First-principles data

formula	symmetry	theory	result
K2Zn2AsP	P-6m2	r2SCAN+rVV10	nearest-neighbour Zn–As distance 2.38 Å; nearest-neighbour Zn–P distance 2.38 Å; nearest-neighbour K–Zn distance 3.44 Å
orthorhombic LuCo3P2	Pmmn, #59	r2SCAN	nearest-neighbour Co–P distance 2.13 Å; nearest-neighbour Lu–P distance 2.75 Å
rhombohedral Na2AgInF6	R3, #146	r2SCAN	nearest-neighbour In–F distance 2.07 Å; nearest-neighbour Na–F distance 2.23 Å; nearest-neighbour Ag–F distance 2.36 Å
Co2Pt3Cu	P4/mmm	r2SCAN	nearest-neighbour Co–Pt distance 2.62 Å; nearest-neighbour Pt–Cu distance 2.66 Å
BaSc4In5	P4/mmm	r2SCAN	nearest-neighbour Sc–In distance 3.08 Å; nearest-neighbour Ba–In distance 3.64 Å
WFeB2	Amm2	r2SCAN	minimum B–B interatomic distance 1.83 Å; nearest-neighbour Fe–B distance 2.23 Å; nearest-neighbour W–B distance 2.27 Å
tetragonal PrBiCu2O2S2	P4mm, #99	r2SCAN	nearest-neighbour Bi–O distance 2.27 Å; nearest-neighbour Cu–S distance 2.34 Å; nearest-neighbour Pr–O distance 2.39 Å
tetragonal Ba2RhCu3Sb4	P-4m2, #115	r2SCAN	nearest-neighbour Cu–Sb distance 2.68 Å; nearest-neighbour Rh–Sb distance 2.68 Å; nearest-neighbour Ba–Rh distance 3.49 Å